Simulation summary

We ran HSE12s on the Ag-Cd-Bi compound Ag4Cd4Bi (space group No. 139) and found that its computed electronic band gap is 0.00 eV. When the lead tin mercury selenide PbSn2HgSe4 (space group No. 74) (ordered Imma structure with 62% unlike-atom pairs) is calculated with LDA, the computed electronic band gap is 0.00 eV. When KHCl2 (space group No. 140) is calculated with HSE06, the computed electronic band gap is 7.05 eV. We ran HSE06+D3(BJ) on Ca2TeCl2 (space group P-3m1) and found that its computed electronic band gap is 3.57 eV. We ran PBEsol+DMFT on the Fe-Co-Ni-Pd compound FeCo2NiPd (space group No. 2) (ordered P-1 structure with 80% unlike-atom pairs) and found that its computed electronic band gap is 0.00 eV. We ran TM on the Pt-Cu-Al compound PtCu5Al4 (space group No. 156) (biaxial ε∥ = -3.6%, (0001) plane) and found that its computed electronic band gap is 0.00 eV. When NbS2 (niobium disulfide) (space group No. 187) (under an applied pressure of 4 GPa) is calculated with TM, the computed electronic band gap is 0.00 eV. Experimentally, NbS2 (2H, P63/mmc) at ambient pressure has a band gap of 0 eV (a metal, no gap). When the rubidium potassium sodium arsenide Rb4KNaAs2 (space group No. 187) is calculated with PBEsol, the computed electronic band gap is 0.00 eV. When Sr2HgAsSb (space group No. 36) (biaxial ε∥ = -0.5%, (001) plane) is calculated with GW (G0W0 from r2SCAN), the computed electronic band gap is 0.45 eV. We ran SCAN+rVV10 on the manganese aluminum germanide MnAl2Ge (space group No. 63) (+3% equibiaxial strain in (010), other strain components zero) and found that its computed electronic band gap is 0.00 eV. When B6NP5 (space group No. 25) (biaxial ε∥ = +3%, (001) plane) is calculated with HSE06, the computed electronic band gap is 1.59 eV. We ran sX-LDA on the lanthanum copper lead sulfide La3CuPbS7 (space group No. 173) and found that its computed electronic band gap is 1.68 eV.